DFT results

DFT (r2SCAN) run on underdense amorphous InGaZnO4 of density 5.24 g/cm³, O atom (bonded to 1 In and 2 Ga; 2.41 Å from the defect) at an O vacancy (charge 0; the missing O was bonded to 2 In, 1 Ga and 1 Zn; nearest metals Ga at 1.6 Å, Zn at 1.7 Å, In at 2.5 Å, In at 3.2 Å and Ga at 3.8 Å) (remark: such values missed their lab check; a learned potential made the glass) finished: ¹⁷O quadrupolar coupling constant C_Q = 3.81 MHz, EFG asymmetry parameter η = 0.57
DFT (r2SCAN) run on amorphous Ga2O3, O atom (bonded to 3 Ga at 1.85 to 1.87 Å), non-defective cell, melt-quench realization 2 (remark: such values missed their lab check; a learned potential made the glass) finished: ¹⁷O quadrupolar coupling constant C_Q = 5.79 MHz, EFG asymmetry parameter η = 0.12
PBE0-D3(BJ) run on gaseous Sc(C5Me5)3 finished: magnitude of the dipole moment = 3.37 D, HOMO level = -4.84 eV, computed H-L gap = 3.66 eV, zero-point energy (ZPE) = 1753.1 kJ mol⁻¹, molar entropy under standard conditions of pressure, 298 K = 915 J/(mol K), harmonic frequency of the mode with the highest IR intensity = 3026 cm-1
r2SCAN+rVV10 run on clean Mo(110) surface, Br atom (bonded to H, and to 2 Mo of the surface) of intact adsorbed HBr, coverage 0.89 × 10¹⁴ cm⁻² (remark: at best metastable, as a reacted form is lower) finished: interatomic distance between bonded Br and H atoms = 1.48 Å, shortest Br(adsorbate)–Mo(surface) bond length = 2.73 Å, longest adsorbate–surface Br–Mo bond = 2.77 Å, vertical position with respect to the top non-H surface atom prior to adsorption = 2.4 Å
HSE06 on r2SCAN geometries run on SiGe (F-43m) with Ga on 3.7% of the Si sites (8.7×10²⁰ cm⁻³), ordered alloy, periodic array of neutral dopants, at the undoped r2SCAN lattice, no spin-orbit coupling (remark: not checked against measurements) finished: change in VBM energy due to doping, with the host atom cores as reference = 0.183 eV, retained spectral weight at the valence band maximum (VBM) = 93 %, Ga share of the VB edge = 5.1 %, ΔE_CBM (doped minus undoped, host cores aligned) = 0.065 eV, Bloch character retained by the conduction band edge = 99 %, Ga contribution to the conduction band minimum = 1.3 %
PBEsol on r2SCAN+rVV10 geometries run on a free-standing (001) film of 6 cation layers cut from monoclinic (P21/c) HfO2, 2×1 cell, bare, doped with 1 Al for Hf and 1 interstitial H per 53 Å² cell, dopants in the outermost cation layer (remark: not checked against measurements) finished: ΔE_sol(Al) (corundum + H2O in, monoclinic HfO2 out) = -1.293 eV per Al, ΔE_vac(doped) − ΔE_vac(undoped) with ΔE_vac taken as dopant-side face minus far face = -0.12 eV
transition-state theory on optB88-vdW//r2SCAN+rVV10 run on hydroxylated monoclinic ZrO2(-111), with 4.5 bridging OH per nm², reaction O-H* + HfCl4 → O-HfCl3* + HCl at a full inhibitor layer of bis(dimethylamino)dimethylsilane (bound by SiMe2(NMe2)2 + H* → SiC4H12N* + C2H7N; 2.3 per nm²), less one molecule per cell,, 1.33 nm² cell, gas at 10 Pa (remark: not checked against measurements; with estimated vibrations) finished: log10 of the net rate per site in s⁻¹ at 150 °C, for this reaction in the absence of competing ones = 0.9, log10 of the net rate per site in s⁻¹ at 250 °C, for this reaction in the absence of competing ones = 3.1, log10 of the net rate per site in s⁻¹ at 350 °C, for this reaction in the absence of competing ones = 4.0
DFT (PBEsol) run on MgO in Fm-3m, Cr on Mg's site, charge +1, 3 unpaired electrons finished: Cr self-force constant (same in all directions) = 21.6 eV/Å²
r2SCAN+rVV10 run on SiMeCl3 adsorbed on bare Ir(111), coverage 0.98 per nm², reacted: split into SiCH3Cl2 (on Ir) and Cl (on Ir), 1 Si-Cl bond opened (remark: this method missed its lab check; other products may be lower) finished: reactive adsorption energy from the gas (negative if exothermic) = -1.98 eV
RPBE//r2SCAN+rVV10 run on H-Si(110) surface with each top Si atom singly terminated, etch step (*Si)(*SiH)2SiH + NH3(g) → (*SiH)2SiH(NH2) + *SiH (NH3 breaking the Si-Si back bond), lateral cell size: 1.25 nm² (remark: not checked against measurements) finished: ΔE_ads prior to reaction (< 0 when bound) = 0.04 eV, ΔE (separated reactants → product) = 0.61 eV, net energy change from non-interacting reactants to product at the preferred site among those tested = 0.58 eV
DFT (r2SCAN) run on Cu (copper) in Fm-3m, #225, V substituting for Cu at an intrinsic stacking fault (ISF) on (111) finished: QTAIM charge of V in the site adjacent to the fault plane = 1.01 e, nearest-neighbour distance of V at the site closest to the fault plane = 2.559 Å, net atomic charge of V from Bader analysis, far from the fault = 1.02 e, V nearest-neighbour distance far from the fault plane = 2.557 Å, relaxation volume at a bulk-like site far from the fault plane = 3.9 Å^3
r2SCAN+rVV10 run on substrate-free Hf0.5Zr0.5O2 film 2 cation layers thick, cut parallel to the (101) plane of the tetragonal P42/nmc crystal, clean slab, Hf and Zr on alternating planes, indexed to a 3.6 × 3.6 × 5.2 Å bulk cell (remark: not checked against measurements; the k-mesh can miss a band edge) finished: bulk-based electron affinity of the surface with the higher vacuum level = 2.88 eV, E_vac − E_CBM(bulk) at the face with the lower vacuum level = 2.84 eV